Simulation summary

Ru(0001)/double-layer graphene coincidence interface containing Mn, most stable site, one solute atom per 0.82 nm², matched at 13:16 surface cells, rotated by 13.9°, graphene strained by -1% and -1% by r2SCAN+rVV10 (remark: an idealized interface, with no sites tried inside the graphene) → shortest Mn-Ru distance from the solute 2.64 Å, shortest Mn-C distance from the solute 2.85 Å, Bader charge of the Mn solute 0.76 e, Hirshfeld magnetic moment of the Mn solute 3.71 μB, Voronoi volume of the Mn solute 14.7 Å³